Calculated properties

We ran r2SCAN+D3(BJ) on a platinum atom occupying an iridium lattice site (PtIr) in Sr5Ir3O12 (P-62m, hexagonal) (1 in 6) and found that its ΔE_sub is 0.72 eV.